| compound | symmetry | theory | absorption of a small sphere in water (400 to 700 nm) [μm²/μm³] | absorption of a small sphere in water (700 to 1350 nm) [μm²/μm³] |
|---|---|---|---|---|
| Ta3Mo7 | C2/m, no. 12 | r²SCAN | 11 | 3.8 |